DFT results

## chalcopyrite AgGaSe2 (I-42d), neutral Ga vacancy
r2SCAN results
M_tot(with vacancy) − M_tot(pristine): 0.00 μ_B

## ordered Ba2.5Sr0.5Mo2O9 (C2, #5)
HSE06 results
formation energy: -2.56 eV/atom